DFT results

According to r²SCAN, GaIr2CaSi [P4/nmm] has an average QTAIM atomic volume of Ca of 12.6 Å³, an average QTAIM atomic volume of Ir of 24.7 Å³, an average QTAIM atomic volume of Ga of 13.9 Å³ and an average QTAIM atomic volume of Si of 10.2 Å³.